Simulation summary

Compound  Symmetry  Theory  Computed direct gap E_g,dir [eV]
Cs₂HfF₄I₂  I4/mmm, No. 139  HSE06  5.710